First-principles data

With r2SCAN, we obtain for Tm4S3 [Cmmm, no. 65] a heat of formation of -1.9 eV per atom. Calculations on Bi2SnSe4 [R-3m, no. 166] with HSE06+D3 yield a heat of formation of -0.4 eV per atom.